Computed values

clean W(100), one impact of a neutral 25 eV He atom, incident along the normal, on a line that passes 1.19 Å from W at the top and 1.11 Å from W 1.5 Å below the top, slab at 0 K, at the moment of the greatest force on the projectile | r2SCAN molecular dynamics (remark: one trajectory, not a mean) | force on the projectile: 79.4 eV/Å | distance from the projectile to the nearest W atom: 1.05 Å | depth of the projectile (below the host's highest atom, negative above it): 0.69 Å | kinetic energy of the projectile: 4.50 eV